Task: estimate the rev-vdW-DF2//r2SCAN+rVV10 result for the reaction C4H3S* + H2 → thiophene + H* at a full inhibitor layer of thiophene (bound by thiophene → C4H3S* + ½ H2; 3.9 per nm²) on pristine (100) surface of TiN (1.78 nm² of surface per supercell) (remark: r2SCAN+rVV10 missed its lab check on layers' densities and losses).
Answer: activation barrier relative to the adsorbed state 0.63 eV, transition-state level, with the zero of energy at the separated reactants 0.43 eV and ΔE_rxn (separated reactants → adsorbed products) -0.16 eV

Task: estimate the r2SCAN+rVV10 result for the reaction Ru(C5H5)* + H2 → RuH* + CpH on a-TiO2, 4.1 OH·nm⁻², with O-Ru(C5H5)* from ruthenocene (O-H* + RuCp2 → O-Ru(C5H5)* + CpH) (1.46 nm² of surface per supercell) (remark: not checked against measurements; a higher saddle may lie on the way; includes a rearrangement of the surface; one patch of a glass that a learned potential made; the adsorbed and transition states count from slightly different forms of the surface; the reference surface relaxed to a lower form).
Answer: activation barrier relative to the adsorbed state 1.34 eV

Q: What does r2SCAN+rVV10 give for the reaction SiH3Cl → SiH3* + Cl* (opening one of the surface's Si-Ge bonds) on chlorine-passivated Si0.5Ge0.5(100)-(2×1) surface with a single Cl on every dimer atom (1.22 nm² of surface per supercell) (remark: this method missed its lab check on barriers; a lower path may exist; one random arrangement of the alloy)?
A: The activation barrier relative to the adsorbed state is 2.38 eV and the transition-state level, with the zero of energy at the separated reactants is 2.18 eV.

Task: estimate the rev-vdW-DF2//r2SCAN+rVV10 result for the reaction CoCp(CO)2 → Co(CO)2* + C5H5* (CoCp(CO)2 = dicarbonyl(cyclopentadienyl)cobalt) on a-HfO2 with an OH site density of 6.7 sites/nm² (1.19 nm² of surface per supercell) (remark: r2SCAN+rVV10 missed its lab check on barriers; a lower path may exist; one patch of a glass that a learned potential made; the saddle may be that of another motion).
Answer: activation barrier relative to the adsorbed state 2.30 eV and transition-state level, with the zero of energy at the separated reactants 1.51 eV

Task: estimate the r2SCAN+rVV10 result for the reaction Mo(PhEt)2 → Mo(PhEt)* + PhEt (Mo(PhEt)2 = bis(ethylbenzene)molybdenum) on α-cristobalite SiO2(101) surface with 4.9 Si-H groups per nm² (1.63 nm² of surface per supercell) (remark: this method missed its lab check on barriers; a lower path may exist; from a constrained structure, not a true saddle).
Answer: activation barrier relative to the adsorbed state 2.53 eV and transition-state level, with the zero of energy at the separated reactants 1.94 eV

Task: estimate the rev-vdW-DF2//r2SCAN+rVV10 result for the reaction C9H13O3Si* + H2 → SiPh(OMe)3 + H* at a full inhibitor layer of trimethoxy(phenyl)silane (bound by SiPh(OMe)3 → SiC9H13O3* + ½ H2; 1.3 per nm²) on W (110), bare (1.48 nm² of surface per supercell) (remark: r2SCAN+rVV10 missed its lab check on layers' densities and losses; some of the layer's molecules broke further as it was packed).
Answer: activation barrier relative to the adsorbed state 0.50 eV, transition-state level, with the zero of energy at the separated reactants 0.41 eV, ΔE_rxn (separated reactants → adsorbed products) -1.28 eV, reaction energy from the separated reactants to the separated products 2.21 eV and byproduct desorption energy, E_des 3.48 eV

Q: What does r2SCAN+rVV10 give for the reaction MoH2(C5H5)* + H2 → MoH3(C5H5)* + H* (with that H on an atom that held the fragment) on amorphous WO3 with 4.1 OH per nm² (a model of tungsten's native oxide), carrying the product of O-H* + MoCp2H2 → O-MoH2(C5H5)* + CpH (1.46 nm² of surface per supercell) (remark: not checked against measurements; a higher saddle may lie on the way; an unconfirmed saddle; one patch of a glass that a learned potential made)?
A: The activation barrier relative to the adsorbed state is 0.77 eV and the transition-state level, with the zero of energy at the separated reactants is 0.66 eV.

Q: What does rev-vdW-DF2//r2SCAN+rVV10 give for the reaction O-H* + SiPh(OMe)3 → O-SiPh(OMe)2* + MeOH (SiPh(OMe)3 = trimethoxy(phenyl)silane) on a-Al2O3 with an OH site density of 7.2 sites/nm² (2.22 nm² of surface per supercell) (remark: r2SCAN+rVV10 missed its lab check on barriers; a higher saddle may lie on the way; an unconfirmed saddle; one patch of a glass that a learned potential made; the saddle may be that of another motion; the slab has a lower form)?
A: The activation barrier relative to the adsorbed state is 1.14 eV and the transition-state level, with the zero of energy at the separated reactants is -0.34 eV.

Task: estimate the r2SCAN+rVV10 result for the reaction O-H* + Ru(EtCp)2 → O-Ru(EtCp)* + EtCpH (Ru(EtCp)2 = bis(ethylcyclopentadienyl)ruthenium) on disordered RuO2 on Ru(0001) with an OH density of 3.8 nm⁻² (ruthenium native-oxide model) (1.57 nm² of surface per supercell) (remark: this method missed its lab check on barriers; a lower path may exist; one patch of a glass that a learned potential made).
Answer: activation barrier relative to the adsorbed state 1.57 eV and transition-state level, with the zero of energy at the separated reactants 0.28 eV

Q: What does rev-vdW-DF2//r2SCAN+rVV10 give for the reaction O-H* + Mo(PhEt)2 → O-Mo(PhEt)(PhEt·H)* (Mo(PhEt)2 = bis(ethylbenzene)molybdenum) on amorphous Si2N2O surface terminated with 1.7 NH2, 3.4 OH and 3.4 NH groups per nm² (1.18 nm² of surface per supercell) (remark: r2SCAN+rVV10 missed its lab check on barriers; a higher saddle may lie on the way; a lower path may exist; an unconfirmed saddle; its edge-sharing tetrahedra may be unusually reactive; one patch of a glass that a learned potential made; the slab has a lower form)?
A: The activation barrier relative to the adsorbed state is 1.39 eV and the transition-state level, with the zero of energy at the separated reactants is 0.58 eV.

Q: What does optB88-vdW//r2SCAN+rVV10 give for the reaction Cl* + Si3H8 → H* + SiH(SiH3)2Cl on Si(100)-2×1:Cl, with a single Cl on every dimer atom (1.18 nm² of surface per supercell) (remark: r2SCAN+rVV10 missed its lab check on barriers)?
A: The activation barrier relative to the adsorbed state is 1.57 eV and the transition-state level, with the zero of energy at the separated reactants is 1.11 eV.

Task: estimate the rev-vdW-DF2//r2SCAN+rVV10 result for the reaction C2H2N3* + H2O → triazole + OH* at a full inhibitor layer of 1,2,4-triazole (bound by triazole + NH2* → C2H2N3* + NH3; 3.4 per nm²) on NH2/NH-terminated amorphous Si3N4 (4.3 NH2/nm², 4.3 NH/nm²) (1.16 nm² of surface per supercell) (remark: r2SCAN+rVV10 missed its lab check on layers' densities and losses; a higher saddle may lie on the way; a lower path may exist; its edge-sharing tetrahedra may be unusually reactive; one patch of a glass that a learned potential made; the slab has a lower form).
Answer: activation barrier relative to the adsorbed state 2.25 eV and transition-state level, with the zero of energy at the separated reactants 1.54 eV